DFT results

LiPa2O5 (C2/c); r²SCAN; μ0M 0.12 T; spin polarization at the Fermi level 100 %
ScIr2Si (Cmcm); r²SCAN; R at λ = 450 nm 50 %; R at λ = 550 nm 48 %; R at λ = 633 nm 45 %; R at λ = 650 nm 44 %
KNa4CuO2S (P4/mmm); r²SCAN; energy separation ΔE to the next valence band 0.00 eV
Sc5MgPt4 (P4/mmm); r²SCAN; R at λ = 450 nm 33 %; R at λ = 550 nm 49 %; R at λ = 633 nm 58 %; R at λ = 650 nm 59 %
CuZn2Al (Pmmn); r²SCAN; ρλ product along the least favorable axis 16.3 ×10⁻¹⁶ Ω m²
KHgAuS2 (P2/c); r2SCAN+rVV10 shifted to the HSE06 gap; computed absorption edge offset above Eg 0.50 eV; photon energy at which the direct absorption coefficient reaches 10 μm⁻¹ 3.15 eV; absorption coefficient at 589 nm from direct transitions 0.00 per μm; maximum theoretical PV efficiency for a 0.5-micrometer-thick absorber (direct absorption only) 4.3 %
MgHgSe2 (Pmn21); r2SCAN+rVV10; slope of Eg versus pressure 41.3 meV/GPa; computed band gap volume deformation potential -2.10 eV; computed volume deformation potential of the minimum direct band gap -2.10 eV; bulk modulus 50.8 GPa
hollandite KIr4O8 (I4/m); r²SCAN; net magnetization 0.23 μ_B/atom
Ba2FeTeO6 (I4/mmm); r2SCAN+U; ΔHf -2.28 eV per atom
C8H24MnN2Se10Sn4 (I-4); r2SCAN+rVV10; ΔHf -0.26 eV per atom
NiGe (P6/mmm); r²SCAN; ρλ product along the least favorable axis 13.8 ×10⁻¹⁶ Ω m²
Ba2Pt3Zn5 (Ibam); r²SCAN; colour parameter L* 81; redness (a*) 1; b* 7; metric chroma C*ab 7
NbGa2 (Pnma); r²SCAN; Nb 4d orbital occupancy per atom 4.5; centre of gravity of the occupied Nb 4d states with respect to the Fermi energy -2.47 eV; Ga 4s orbital occupancy per atom 1.0; centre of gravity of the occupied Ga 4s states with respect to the Fermi energy -7.03 eV; Ga 4p orbital occupancy per atom 2.0; centre of gravity of the occupied Ga 4p states with respect to the Fermi energy -3.90 eV
Tl2AgCuCl6 (I4/mmm); r2SCAN+U+rVV10; ΔHf -0.86 eV per atom
La4RhPt3 (Pmm2); r²SCAN; colour parameter L* 75; redness (a*) 0.00; b* 1; metric chroma C*ab 1
TlFeSe2 (C2/m); r2SCAN+rVV10; computed minimum vertical gap between the valence and conduction bands 1.14 eV; computed fundamental gap including spin–orbit effects 0.93 eV [lab value: band gap = 0.68 eV (electrical conductivity vs temperature)]
Na4Ac3PuS8 (R-3m); r2SCAN+rVV10 shifted to the HSE06 gap; ordinary-ray index of refraction at a wavelength of 589 nm 2.19; real part of the refractive index for E ∥ c at 589 nm 2.06
Hf2Ni6Ga (P-3m1); r²SCAN; mean atoms-in-molecules (AIM) charge on Hf 1.69 e; mean atoms-in-molecules (AIM) charge on Ni -0.57 e; mean atoms-in-molecules (AIM) charge on Ga 0.02 e
Rb2NbF6 (P-3m1); r²SCAN; maximum spin moment within an atomic sphere 0.48 Bohr magnetons
InCrF6 (C2/m); r2SCAN+U+rVV10; in-plane hole mass 7.2 m_0; hole DOS mass mdh 13 m_0; effective density of states at the valence band edge at room temperature 1.2e+21 per cm³; splitting between the top valence band and the next same-spin band 0.00 eV; energy distance to the opposite-spin VBM 2.05 eV
Sc4Rh2PtSn (R-3m); r²SCAN; interband contribution to ε2 at 3 eV 10; interband contribution to ε2 at 5 eV 12
Mn2Pt5Zn (Pbam); r²SCAN; elastic constant C11 334 GPa; elastic constant C12 121 GPa; elastic constant C13 168 GPa; elastic constant C22 326 GPa; elastic constant C23 174 GPa; elastic constant C33 285 GPa
Ag3Bi3SnS8 (R-3m); r²SCAN; Ag 4d orbital occupancy per atom 9.8; VBM-referenced center of mass of the occupied Ag 4d partial DOS -3.41 eV; Bi 6s orbital occupancy per atom 2.0; VBM-referenced center of mass of the occupied Bi 6s partial DOS -10.54 eV; Bi 6p orbital occupancy per atom 2.2; Sn 5s orbital occupancy per atom 1.2
CsFePO4·6H2O (P1); r2SCAN+U; net magnetization 0.16 μ_B/atom